Relaxed structures from a DFT study of the reaction N-SiH(NH2)(NMe2)* + NH3 → N-SiH(NH2)2* + HNMe2 (co-reactant's ligand exchange; following N-H* + SiH(NMe2)3 → N-SiH(NMe2)2* + HNMe2 and then N-SiH(NMe2)2* + NH3 → N-SiH(NH2)(NMe2)* + HNMe2; the grafted Si is bonded to one NH of the surface) on β-Si3N4(0001) with 6.0 NH2 and 6.0 NH per nm²

They can include metastable forms, forms that only their symmetry keeps from distorting, and reference structures, such as a clean host or a free molecule. Many lattices were held, and may come from another functional. Learned potentials proposed many of the starting structures, and made any amorphous part.

A slab (2 C, 56 H, 72 N and 46 Si atoms), relaxed in r2SCAN+rVV10 with the first 60 atoms held:
176
Lattice="13.1581 0 0 -6.5791 11.3953 0 0 0 27.5" pbc="T T F"
H 10.907 0.976 6
H 6.859 1.361 6
H 1.971 1.461 6
H 4.328 4.775 6
H 0.28 5.159 6
H 8.55 5.26 6
H -2.251 8.573 6
H 6.859 8.958 6
H 1.971 9.058 6
H 4.546 1.866 6.36
H -0.657 2.727 6.36
H 9.268 3.005 6.359
H -2.033 5.664 6.36
H 5.922 6.525 6.36
H 2.69 6.803 6.359
H 4.546 9.463 6.36
H -0.657 10.323 6.36
H -3.89 10.602 6.359
N 8.772 0 7.197
Si 10.487 0.212 7.197
Si 7.731 1.378 7.197
Si 1.52 2.207 7.197
N -0.203 2.392 7.197
N 4.609 2.426 7.197
N 8.752 2.779 7.197
N 2.193 3.798 7.197
Si 3.908 4.011 7.197
Si 1.152 5.177 7.197
Si 8.099 6.006 7.197
N -1.97 6.225 7.197
N 6.376 6.19 7.197
N 2.173 6.577 7.197
N -4.386 7.597 7.197
Si -2.672 7.809 7.197
Si 7.731 8.975 7.197
Si 1.52 9.804 7.197
N -0.203 9.989 7.197
N 4.609 10.023 7.197
N -4.406 10.375 7.197
N 4.386 0 8.649
N 10.985 1.02 8.649
N 1.97 1.372 8.649
N 6.782 1.406 8.649
Si 5.059 1.591 8.649
Si -1.152 2.42 8.649
Si 9.251 3.586 8.649
N -2.193 3.798 8.649
N 4.406 4.818 8.649
N 0.203 5.205 8.649
N 8.549 5.171 8.649
Si -1.52 5.39 8.649
Si 5.427 6.218 8.649
Si 2.672 7.384 8.649
N 4.386 7.597 8.649
N -2.173 8.617 8.649
N 1.97 8.969 8.649
N 6.782 9.003 8.649
Si 5.059 9.188 8.649
Si -1.152 10.017 8.649
Si -3.908 11.183 8.649
Si 10.492 0.201 10.101
Si 7.738 1.389 10.102
Si 1.506 2.208 10.102
N -0.218 2.393 10.094
N 4.616 2.413 10.095
N 8.76 2.791 10.094
N 2.193 3.799 10.133
Si 3.914 3.998 10.101
Si 1.159 5.189 10.101
Si 8.086 6.007 10.101
N -1.962 6.212 10.094
N 6.361 6.19 10.094
N 2.182 6.59 10.094
N -4.386 7.597 10.133
Si -2.665 7.798 10.102
Si 7.738 8.987 10.101
Si 1.504 9.803 10.104
N -0.22 9.989 10.094
N 4.617 10.01 10.094
N -4.4 10.39 10.095
N 2.193 11.393 10.13
N 4.382 0.002 11.646
N 10.993 1.003 11.553
N 1.951 1.376 11.557
N 6.794 1.421 11.555
Si 5.076 1.587 11.557
Si -1.161 2.409 11.556
Si 9.247 3.6 11.556
N -2.192 3.798 11.647
N 4.413 4.799 11.555
N 0.216 5.222 11.556
N 8.533 5.174 11.555
Si -1.505 5.385 11.555
Si 5.418 6.205 11.554
Si 2.669 7.401 11.553
N 4.388 7.597 11.649
N -2.17 8.601 11.556
N 1.945 8.969 11.561
N 6.795 9.016 11.556
Si 5.076 9.185 11.552
Si -1.166 10.009 11.554
Si -3.915 11.199 11.557
N -0.155 2.425 12.937
N 4.571 2.452 12.942
N 8.752 2.727 12.938
N -2.022 6.249 12.935
N 6.425 6.22 12.934
N 2.196 6.508 12.937
N -0.163 10.029 12.933
N 4.563 10.053 12.933
N -4.407 10.322 12.941
Si 10.475 0.233 13.017
Si 7.722 1.365 13.018
Si 1.539 2.208 13.02
Si 3.903 4.021 13.018
Si 1.146 5.155 13.016
Si 8.119 6.006 13.017
Si -2.682 7.824 13.018
Si 7.722 8.959 13.018
Si 1.529 9.818 13.023
N 8.773 0.003 13.167
N 2.198 3.797 13.182
N -4.387 7.598 13.185
H 4.158 1.818 13.628
H 9.512 2.673 13.62
H -0.496 3.102 13.621
H -2.442 5.615 13.617
H 2.987 6.398 13.578
H 6.087 6.9 13.616
H 4.167 9.415 13.619
H -3.646 10.273 13.62
H -0.507 10.7 13.621
H 1.867 7.927 14.243
N 10.914 1.134 14.421
N 6.736 1.283 14.433
N 2.103 1.377 14.426
N 4.341 4.942 14.413
N 0.143 5.098 14.421
N 8.678 5.174 14.424
N -2.23 8.722 14.424
N 2.002 8.929 14.416
N 6.712 8.89 14.429
H 11.895 1.346 14.547
H -0.527 5.847 14.535
H -1.245 8.919 14.544
H 1.79 0.425 14.559
H 6.083 2.035 14.603
H 8.377 4.217 14.552
H 5.322 5.14 14.555
H 6.079 9.669 14.566
H 10.494 0.787 15.274
H 7.244 1.027 15.27
H 2.037 1.913 15.281
H 3.883 4.674 15.274
H 0.646 4.923 15.282
H 8.613 5.706 15.282
H -2.647 8.39 15.284
H 7.229 8.698 15.28
H 4.393 8.034 15.797
Si 2.39 9.311 16.033
H 2.587 10.785 16.127
N 3.7 8.316 16.475
H -0.161 7.457 16.672
H -0.701 9.935 16.695
H 1.459 6.958 17.217
N 1.163 9.032 17.232
H 0.539 11.033 17.332
C 0.654 7.679 17.383
H 4.039 8.307 17.431
C 0.123 10.027 17.423
H 0.257 7.526 18.396
H -0.313 9.934 18.427
H 2.57 9.039 18.975
N 3.44 8.928 19.5
H 3.731 9.856 19.788
H 3.222 8.416 20.348

A slab (2 C, 56 H, 72 N and 46 Si atoms), relaxed in r2SCAN+rVV10 with the first 60 atoms held:
176
Lattice="13.1581 0 0 -6.5791 11.3953 0 0 0 27.5" pbc="T T F"
H 10.907 0.976 6
H 6.859 1.361 6
H 1.971 1.461 6
H 4.328 4.775 6
H 0.28 5.159 6
H 8.55 5.26 6
H -2.251 8.573 6
H 6.859 8.958 6
H 1.971 9.058 6
H 4.546 1.866 6.36
H -0.657 2.727 6.36
H 9.268 3.005 6.359
H -2.033 5.664 6.36
H 5.922 6.525 6.36
H 2.69 6.803 6.359
H 4.546 9.463 6.36
H -0.657 10.323 6.36
H -3.89 10.602 6.359
N 8.772 0 7.197
Si 10.487 0.212 7.197
Si 7.731 1.378 7.197
Si 1.52 2.207 7.197
N -0.203 2.392 7.197
N 4.609 2.426 7.197
N 8.752 2.779 7.197
N 2.193 3.798 7.197
Si 3.908 4.011 7.197
Si 1.152 5.177 7.197
Si 8.099 6.006 7.197
N -1.97 6.225 7.197
N 6.376 6.19 7.197
N 2.173 6.577 7.197
N -4.386 7.597 7.197
Si -2.672 7.809 7.197
Si 7.731 8.975 7.197
Si 1.52 9.804 7.197
N -0.203 9.989 7.197
N 4.609 10.023 7.197
N -4.406 10.375 7.197
N 4.386 0 8.649
N 10.985 1.02 8.649
N 1.97 1.372 8.649
N 6.782 1.406 8.649
Si 5.059 1.591 8.649
Si -1.152 2.42 8.649
Si 9.251 3.586 8.649
N -2.193 3.798 8.649
N 4.406 4.818 8.649
N 0.203 5.205 8.649
N 8.549 5.171 8.649
Si -1.52 5.39 8.649
Si 5.427 6.218 8.649
Si 2.672 7.384 8.649
N 4.386 7.597 8.649
N -2.173 8.617 8.649
N 1.97 8.969 8.649
N 6.782 9.003 8.649
Si 5.059 9.188 8.649
Si -1.152 10.017 8.649
Si -3.908 11.183 8.649
Si 10.491 0.199 10.1
Si 7.739 1.386 10.099
Si 1.507 2.208 10.101
N -0.217 2.393 10.092
N 4.615 2.413 10.095
N 8.761 2.79 10.093
N 2.192 3.8 10.132
Si 3.913 3.998 10.1
Si 1.159 5.191 10.1
Si 8.085 6.007 10.101
N -1.963 6.212 10.094
N 6.36 6.191 10.095
N 2.181 6.592 10.096
N -4.385 7.597 10.132
Si -2.664 7.798 10.1
Si 7.737 8.987 10.101
Si 1.506 9.799 10.114
N -0.219 9.989 10.094
N 4.615 10.007 10.095
N -4.4 10.388 10.094
N 2.193 11.391 10.125
N 10.995 1.002 11.548
N 4.385 0.002 11.646
N 1.956 1.375 11.553
N 6.794 1.424 11.55
Si 5.077 1.588 11.556
Si -1.161 2.405 11.553
Si 9.247 3.598 11.554
N -2.192 3.796 11.646
N 4.413 4.799 11.555
N 0.213 5.218 11.552
N 8.532 5.172 11.553
Si -1.507 5.383 11.554
Si 5.414 6.207 11.555
Si 2.659 7.404 11.562
N -2.166 8.601 11.554
N 1.938 8.969 11.579
N 6.792 9.013 11.554
Si 5.072 9.184 11.557
Si -1.159 10.009 11.556
Si -3.911 11.197 11.554
N 4.382 7.595 11.656
N -0.152 2.415 12.931
N 4.577 2.452 12.945
N 8.751 2.731 12.939
N -2.023 6.247 12.939
N 6.42 6.215 12.938
N 2.182 6.501 12.941
N -0.163 10.036 12.942
N 4.57 10.054 12.94
N -4.407 10.321 12.936
Si 10.475 0.232 13.012
Si 7.728 1.362 13.008
Si 1.54 2.201 13.016
Si 3.902 4.019 13.014
Si 1.142 5.142 13.01
Si 8.114 6.004 13.013
Si -2.689 7.822 13.008
Si 7.721 8.96 13.015
N 8.775 0.007 13.137
Si 1.536 9.81 13.068
N 2.2 3.789 13.181
N 8.768 7.593 13.174
H 4.165 1.818 13.631
H 9.517 2.662 13.613
H -0.493 3.09 13.617
H -2.476 5.613 13.601
H 2.974 6.385 13.577
H 6.097 6.916 13.608
H 4.171 9.421 13.633
H -3.651 10.272 13.62
H -0.495 10.746 13.598
H 1.892 7.976 14.326
N 10.909 1.145 14.413
N 6.746 1.274 14.432
N 2.1 1.37 14.426
N 4.337 4.947 14.416
N 0.122 5.045 14.401
N 8.682 5.175 14.42
N -2.238 8.736 14.406
N 6.73 8.866 14.427
H 11.893 1.338 14.543
H 8.394 4.213 14.541
H 5.323 5.141 14.535
H -0.588 5.757 14.507
H -1.26 8.991 14.452
N 1.989 8.978 14.492
H 1.78 0.419 14.555
H 6.11 2.04 14.61
H 6.044 9.589 14.598
H 10.48 0.783 15.257
H 7.287 1.032 15.255
H 2.016 1.906 15.28
H 3.918 4.618 15.277
H 0.606 4.855 15.269
H 8.599 5.702 15.28
H 3.878 7.469 15.345
H -2.579 8.368 15.284
H 7.233 8.623 15.269
H 0.076 7.636 15.639
H 2.461 10.894 15.774
H -0.252 10.166 15.959
N 3.722 8.067 16.144
Si 2.646 9.435 16.113
H 1.248 6.829 16.696
C 0.448 7.57 16.66
H 4.495 8.017 16.788
N 1.003 8.877 17.048
C -0.012 9.948 17
H -0.367 7.284 17.333
H -0.92 9.644 17.531
H 0.408 10.842 17.463
N 3.237 10.014 17.749
H 3.477 10.992 17.818
H 1.364 8.842 18.002
H 3.871 9.478 18.331

A slab (2 C, 56 H, 72 N and 46 Si atoms), relaxed in r2SCAN+rVV10 with the first 60 atoms held:
176
Lattice="13.1581 0 0 -6.5791 11.3953 0 0 0 27.5" pbc="T T F"
H 10.907 0.976 6
H 6.859 1.361 6
H 1.971 1.461 6
H 4.328 4.775 6
H 0.28 5.159 6
H 8.55 5.26 6
H -2.251 8.573 6
H 6.859 8.958 6
H 1.971 9.058 6
H 4.546 1.866 6.36
H -0.657 2.727 6.36
H 9.268 3.005 6.359
H -2.033 5.664 6.36
H 5.922 6.525 6.36
H 2.69 6.803 6.359
H 4.546 9.463 6.36
H -0.657 10.323 6.36
H -3.89 10.602 6.359
N 8.772 0 7.197
Si 10.487 0.212 7.197
Si 7.731 1.378 7.197
Si 1.52 2.207 7.197
N -0.203 2.392 7.197
N 4.609 2.426 7.197
N 8.752 2.779 7.197
N 2.193 3.798 7.197
Si 3.908 4.011 7.197
Si 1.152 5.177 7.197
Si 8.099 6.006 7.197
N -1.97 6.225 7.197
N 6.376 6.19 7.197
N 2.173 6.577 7.197
N -4.386 7.597 7.197
Si -2.672 7.809 7.197
Si 7.731 8.975 7.197
Si 1.52 9.804 7.197
N -0.203 9.989 7.197
N 4.609 10.023 7.197
N -4.406 10.375 7.197
N 4.386 0 8.649
N 10.985 1.02 8.649
N 1.97 1.372 8.649
N 6.782 1.406 8.649
Si 5.059 1.591 8.649
Si -1.152 2.42 8.649
Si 9.251 3.586 8.649
N -2.193 3.798 8.649
N 4.406 4.818 8.649
N 0.203 5.205 8.649
N 8.549 5.171 8.649
Si -1.52 5.39 8.649
Si 5.427 6.218 8.649
Si 2.672 7.384 8.649
N 4.386 7.597 8.649
N -2.173 8.617 8.649
N 1.97 8.969 8.649
N 6.782 9.003 8.649
Si 5.059 9.188 8.649
Si -1.152 10.017 8.649
Si -3.908 11.183 8.649
Si 10.491 0.199 10.099
Si 7.739 1.386 10.099
Si 1.507 2.209 10.1
N -0.217 2.393 10.092
N 4.614 2.413 10.094
N 8.76 2.79 10.093
N 2.192 3.8 10.133
Si 3.913 3.998 10.1
Si 1.159 5.191 10.1
Si 8.085 6.007 10.101
N -1.963 6.212 10.094
N 6.36 6.191 10.095
N 2.181 6.592 10.096
N -4.385 7.597 10.132
Si -2.664 7.798 10.1
Si 7.737 8.987 10.101
Si 1.506 9.8 10.113
N -0.219 9.989 10.094
N 4.615 10.007 10.095
N -4.399 10.388 10.094
N 2.193 11.392 10.125
N 10.994 1.002 11.547
N 4.386 0.002 11.646
N 1.957 1.375 11.552
N 6.793 1.425 11.55
Si 5.077 1.588 11.555
Si -1.161 2.405 11.552
Si 9.247 3.598 11.554
N -2.192 3.796 11.646
N 4.413 4.799 11.555
N 0.212 5.218 11.552
N 8.532 5.173 11.553
Si -1.507 5.383 11.554
Si 5.414 6.207 11.555
Si 2.659 7.403 11.561
N -2.165 8.601 11.554
N 1.937 8.969 11.578
N 6.792 9.014 11.554
Si 5.072 9.184 11.557
Si -1.159 10.01 11.556
Si -3.91 11.197 11.553
N 4.381 7.596 11.657
N -0.153 2.414 12.93
N 4.576 2.451 12.945
N 8.752 2.732 12.939
N -2.024 6.247 12.939
N 6.419 6.217 12.938
N 2.182 6.501 12.941
N -0.163 10.036 12.942
N 4.567 10.054 12.938
N -4.406 10.321 12.935
Si 10.474 0.233 13.01
Si 7.728 1.363 13.009
Si 1.539 2.2 13.015
Si 3.902 4.018 13.013
Si 1.141 5.142 13.009
Si 8.114 6.005 13.013
Si -2.689 7.822 13.008
Si 7.722 8.96 13.015
N 8.774 0.008 13.138
Si 1.536 9.811 13.067
N 2.199 3.789 13.181
N 8.768 7.594 13.175
H 4.158 1.817 13.627
H 9.518 2.663 13.613
H -0.492 3.09 13.616
H -2.479 5.613 13.6
H 2.973 6.383 13.577
H 6.097 6.918 13.608
H 4.158 9.421 13.625
H -3.649 10.272 13.618
H -0.493 10.75 13.596
H 1.897 7.976 14.319
N 10.91 1.144 14.411
N 6.746 1.276 14.432
N 2.101 1.368 14.424
N 4.338 4.946 14.414
N 0.12 5.042 14.399
N 8.681 5.175 14.421
N -2.239 8.736 14.405
N 6.726 8.876 14.424
H 11.894 1.335 14.546
H 8.393 4.213 14.538
H 5.325 5.14 14.531
H -0.595 5.749 14.504
H -1.262 8.995 14.451
N 1.994 8.977 14.488
H 1.78 0.418 14.553
H 6.103 2.038 14.603
H 6.032 9.596 14.571
H 10.479 0.779 15.253
H 7.287 1.045 15.257
H 2.017 1.905 15.278
H 3.922 4.613 15.275
H 0.595 4.841 15.268
H 8.59 5.701 15.28
H 3.908 7.479 15.319
H -2.58 8.369 15.284
H 7.222 8.659 15.279
H 0.088 7.632 15.625
H 2.484 10.888 15.771
H -0.222 10.153 15.948
N 3.752 8.072 16.123
Si 2.663 9.428 16.107
C 0.469 7.556 16.643
H 1.27 6.816 16.664
H 4.538 8.039 16.752
N 1.024 8.86 17.039
C 0.009 9.931 16.991
H -0.34 7.26 17.319
H -0.902 9.624 17.513
H 0.425 10.823 17.46
N 3.25 10.002 17.747
H 3.508 10.977 17.809
H 1.381 8.821 17.994
H 3.878 9.46 18.33

A slab (2 C, 56 H, 72 N and 46 Si atoms), relaxed in r2SCAN+rVV10 with the first 60 atoms held:
176
Lattice="13.1581 0 0 -6.5791 11.3953 0 0 0 27.5" pbc="T T F"
H 10.907 0.976 6
H 6.859 1.361 6
H 1.971 1.461 6
H 4.328 4.775 6
H 0.28 5.159 6
H 8.55 5.26 6
H -2.251 8.573 6
H 6.859 8.958 6
H 1.971 9.058 6
H 4.546 1.866 6.36
H -0.657 2.727 6.36
H 9.268 3.005 6.359
H -2.033 5.664 6.36
H 5.922 6.525 6.36
H 2.69 6.803 6.359
H 4.546 9.463 6.36
H -0.657 10.323 6.36
H -3.89 10.602 6.359
N 8.772 0 7.197
Si 10.487 0.212 7.197
Si 7.731 1.378 7.197
Si 1.52 2.207 7.197
N -0.203 2.392 7.197
N 4.609 2.426 7.197
N 8.752 2.779 7.197
N 2.193 3.798 7.197
Si 3.908 4.011 7.197
Si 1.152 5.177 7.197
Si 8.099 6.006 7.197
N -1.97 6.225 7.197
N 6.376 6.19 7.197
N 2.173 6.577 7.197
N -4.386 7.597 7.197
Si -2.672 7.809 7.197
Si 7.731 8.975 7.197
Si 1.52 9.804 7.197
N -0.203 9.989 7.197
N 4.609 10.023 7.197
N -4.406 10.375 7.197
N 4.386 0 8.649
N 10.985 1.02 8.649
N 1.97 1.372 8.649
N 6.782 1.406 8.649
Si 5.059 1.591 8.649
Si -1.152 2.42 8.649
Si 9.251 3.586 8.649
N -2.193 3.798 8.649
N 4.406 4.818 8.649
N 0.203 5.205 8.649
N 8.549 5.171 8.649
Si -1.52 5.39 8.649
Si 5.427 6.218 8.649
Si 2.672 7.384 8.649
N 4.386 7.597 8.649
N -2.173 8.617 8.649
N 1.97 8.969 8.649
N 6.782 9.003 8.649
Si 5.059 9.188 8.649
Si -1.152 10.017 8.649
Si -3.908 11.183 8.649
Si 10.491 0.199 10.099
Si 7.739 1.386 10.1
Si 1.507 2.209 10.1
N -0.217 2.393 10.092
N 4.615 2.413 10.095
N 8.761 2.79 10.093
N 2.192 3.8 10.133
Si 3.913 3.998 10.1
Si 1.159 5.191 10.1
Si 8.085 6.007 10.101
N -1.963 6.212 10.094
N 6.36 6.191 10.095
N 2.181 6.592 10.096
N -4.385 7.597 10.132
Si -2.664 7.798 10.1
Si 7.737 8.987 10.101
Si 1.506 9.8 10.114
N -0.219 9.989 10.094
N 4.615 10.007 10.095
N -4.399 10.388 10.094
N 2.193 11.392 10.126
N 10.995 1.002 11.547
N 4.386 0.002 11.647
N 1.957 1.375 11.552
N 6.794 1.424 11.551
Si 5.077 1.588 11.555
Si -1.161 2.406 11.552
Si 9.247 3.598 11.554
N -2.192 3.797 11.646
N 4.412 4.799 11.555
N 0.213 5.218 11.552
N 8.532 5.172 11.553
Si -1.507 5.384 11.554
Si 5.414 6.207 11.555
Si 2.658 7.403 11.562
N -2.165 8.602 11.554
N 1.938 8.97 11.579
N 6.791 9.013 11.554
Si 5.071 9.184 11.557
Si -1.158 10.009 11.557
Si -3.91 11.197 11.554
N 4.381 7.595 11.658
N -0.152 2.415 12.93
N 4.576 2.452 12.945
N 8.752 2.732 12.94
N -2.023 6.248 12.939
N 6.42 6.214 12.938
N 2.18 6.501 12.941
N -0.162 10.036 12.943
N 4.568 10.054 12.94
N -4.409 10.321 12.935
Si 10.476 0.233 13.011
Si 7.729 1.363 13.009
Si 1.54 2.2 13.015
Si 3.902 4.018 13.013
Si 1.141 5.141 13.01
Si 8.114 6.004 13.013
Si -2.691 7.823 13.007
Si 7.72 8.96 13.015
N 8.775 0.008 13.141
Si 1.539 9.811 13.069
N 2.199 3.789 13.181
N 8.767 7.594 13.174
H 4.158 1.817 13.627
H 9.519 2.663 13.613
H -0.491 3.092 13.614
H -2.478 5.614 13.6
H 2.971 6.386 13.579
H 6.097 6.915 13.608
H 4.157 9.421 13.626
H -3.652 10.271 13.619
H -0.491 10.751 13.595
H 1.889 7.976 14.322
N 10.914 1.148 14.41
N 6.745 1.279 14.432
N 2.102 1.369 14.424
N 4.338 4.946 14.415
N 0.119 5.04 14.398
N 8.684 5.177 14.421
N -2.245 8.741 14.404
N 6.726 8.869 14.425
H 11.898 1.342 14.537
H 8.394 4.215 14.543
H 5.325 5.138 14.534
H -0.595 5.745 14.508
H -1.269 9.004 14.45
N 1.998 8.976 14.488
H 1.78 0.418 14.554
H 6.101 2.041 14.596
H 6.035 9.59 14.583
H 10.491 0.777 15.254
H 7.289 1.062 15.259
H 2.02 1.906 15.278
H 3.918 4.616 15.275
H 0.592 4.83 15.267
H 8.6 5.706 15.28
H 3.909 7.467 15.326
H -2.587 8.375 15.283
H 7.226 8.64 15.274
H 0.071 7.652 15.587
H 2.545 10.875 15.773
H -0.207 10.185 15.901
N 3.741 8.052 16.132
Si 2.661 9.412 16.115
C 0.423 7.576 16.614
H 1.208 6.82 16.661
H 4.511 8.006 16.78
C 0.002 9.962 16.947
N 0.994 8.87 17.018
H -0.409 7.3 17.27
H 0.428 10.846 17.422
H -0.925 9.676 17.455
N 3.209 9.967 17.779
H 3.533 10.922 17.837
H 1.33 8.828 17.98
H 3.789 9.392 18.38

A slab (2 C, 56 H, 72 N and 46 Si atoms), relaxed in r2SCAN+rVV10 with the first 60 atoms held:
176
Lattice="13.1581 0 0 -6.5791 11.3953 0 0 0 27.5" pbc="T T F"
H 10.907 0.976 6
H 6.859 1.361 6
H 1.971 1.461 6
H 4.328 4.775 6
H 0.28 5.159 6
H 8.55 5.26 6
H -2.251 8.573 6
H 6.859 8.958 6
H 1.971 9.058 6
H 4.546 1.866 6.36
H -0.657 2.727 6.36
H 9.268 3.005 6.359
H -2.033 5.664 6.36
H 5.922 6.525 6.36
H 2.69 6.803 6.359
H 4.546 9.463 6.36
H -0.657 10.323 6.36
H -3.89 10.602 6.359
N 8.772 0 7.197
Si 10.487 0.212 7.197
Si 7.731 1.378 7.197
Si 1.52 2.207 7.197
N -0.203 2.392 7.197
N 4.609 2.426 7.197
N 8.752 2.779 7.197
N 2.193 3.798 7.197
Si 3.908 4.011 7.197
Si 1.152 5.177 7.197
Si 8.099 6.006 7.197
N -1.97 6.225 7.197
N 6.376 6.19 7.197
N 2.173 6.577 7.197
N -4.386 7.597 7.197
Si -2.672 7.809 7.197
Si 7.731 8.975 7.197
Si 1.52 9.804 7.197
N -0.203 9.989 7.197
N 4.609 10.023 7.197
N -4.406 10.375 7.197
N 4.386 0 8.649
N 10.985 1.02 8.649
N 1.97 1.372 8.649
N 6.782 1.406 8.649
Si 5.059 1.591 8.649
Si -1.152 2.42 8.649
Si 9.251 3.586 8.649
N -2.193 3.798 8.649
N 4.406 4.818 8.649
N 0.203 5.205 8.649
N 8.549 5.171 8.649
Si -1.52 5.39 8.649
Si 5.427 6.218 8.649
Si 2.672 7.384 8.649
N 4.386 7.597 8.649
N -2.173 8.617 8.649
N 1.97 8.969 8.649
N 6.782 9.003 8.649
Si 5.059 9.188 8.649
Si -1.152 10.017 8.649
Si -3.908 11.183 8.649
Si 10.491 0.202 10.101
Si 7.738 1.388 10.104
Si 1.505 2.208 10.102
N -0.219 2.393 10.094
N 4.62 2.414 10.097
N 8.758 2.792 10.095
N 2.193 3.799 10.133
Si 3.914 3.998 10.102
Si 1.158 5.189 10.102
Si 8.085 6.006 10.102
N -1.963 6.211 10.094
N 6.36 6.19 10.095
N 2.182 6.59 10.093
N -4.386 7.596 10.131
Si -2.665 7.797 10.099
Si 7.739 8.986 10.101
Si 1.505 9.803 10.104
N -0.219 9.989 10.092
N 4.617 10.011 10.093
N -4.4 10.389 10.094
N 2.193 11.393 10.132
N -2.17 8.603 11.549
N 4.385 0.002 11.647
N 10.989 1.005 11.552
N 1.952 1.376 11.556
N 6.798 1.416 11.559
Si 5.081 1.587 11.56
Si -1.164 2.41 11.555
Si 9.24 3.597 11.56
N 10.96 3.798 11.649
N 4.412 4.803 11.557
N 0.212 5.218 11.556
N 8.528 5.173 11.557
Si -1.509 5.384 11.555
Si 5.418 6.208 11.556
Si 2.669 7.402 11.552
N 1.948 8.97 11.56
N 6.795 9.014 11.553
Si 5.077 9.187 11.552
Si -1.163 10.008 11.552
Si -3.912 11.199 11.555
N 4.388 7.599 11.65
N -0.154 2.428 12.934
N 4.575 2.456 12.944
N 8.743 2.724 12.943
N 6.418 6.216 12.942
N -2.023 6.252 12.935
N 2.192 6.501 12.928
N -0.159 10.023 12.931
N 4.575 10.062 12.931
N -4.407 10.323 12.938
Si 10.478 0.236 13.018
Si 7.722 1.355 13.031
Si 1.538 2.205 13.019
Si 3.899 4.022 13.016
Si 1.144 5.151 13.015
Si 8.114 6.006 13.019
Si -2.688 7.826 13.007
Si 7.721 8.962 13.017
Si 1.533 9.808 13.03
N 2.197 3.793 13.182
N 8.767 7.597 13.178
N 2.199 11.389 13.183
H 4.165 1.821 13.631
H 9.502 2.675 13.626
H -0.494 3.101 13.622
H -2.451 5.62 13.613
H 2.969 6.416 13.586
H 6.086 6.906 13.618
H 4.222 9.425 13.64
H -3.645 10.269 13.616
H -0.499 10.703 13.612
H 1.748 7.918 14.28
N 10.912 1.163 14.409
N 6.738 1.253 14.44
N 2.099 1.373 14.427
N 4.335 4.932 14.435
N 0.145 5.107 14.425
N 8.681 5.18 14.427
N -2.244 8.742 14.402
N 1.968 8.905 14.426
N 6.721 8.888 14.428
H 1.788 0.418 14.55
H 11.895 1.366 14.533
H 5.326 5.117 14.542
H -0.536 5.852 14.51
H -1.26 8.956 14.508
H 8.377 4.225 14.568
H 6.079 9.653 14.592
H 6.083 1.988 14.658
H 7.171 0.846 15.26
H 10.502 0.805 15.262
H 2.005 1.904 15.284
H 3.952 4.524 15.28
H 0.667 4.999 15.286
H 8.63 5.72 15.281
H -2.641 8.396 15.265
H 7.222 8.649 15.274
H 3.838 10.094 15.827
H 3.443 7.003 15.981
Si 2.625 9.234 15.966
H -0.283 7.873 16.355
N 2.952 7.654 16.586
H -1.543 10.096 16.747
N 1.656 10.142 17.043
H -1.619 7.037 17.175
C -0.669 7.577 17.336
H 3.309 7.581 17.528
H -2.826 9.181 17.565
H 0.873 9.727 17.555
H 2.102 10.866 17.586
C -1.844 9.668 17.708
H 0.059 6.893 17.776
N -0.811 8.757 18.179
H -1.967 10.489 18.418
H -1.012 8.473 19.131
